First-principles data

## CaGe/Si(001) interface
r2SCAN with HSE06 band edges results
n-type SBH: 0.47 eV
p-type SBH: 0.65 eV